At the r²SCAN0 level, monoclinic ordered ScInSe2.5S0.5 (Cm, monoclinic) (keeping the Y2In2Se5S lattice) shows a theoretical Eg^dir of 2.019 eV.